Simulation summary

Task: estimate the RPA@PBEsol on r2SCAN+rVV10 geometries result for a parallel bilayer of boron phosphide on WS2 in AbA Ca stacking (site order bottom to top, uppercase = anion, coherently strained layers) (remark: not checked against measurements; sensitive to the layer spacing, which this method didn't relax).
Answer: energy relative to AbA Bc stacking 32.84 meV per unit cell